Cu2Ti3CrS8 (space group R-3m), Te-on-S substitution (next to 1 Cu and 3 Ti), site fraction 1/16 by r2SCAN+rVV10 (remark: not the ground state; doubtful) → electron spin polarization in an energy window around EF -8.56 %, net μ_spin per cell 5.274 μB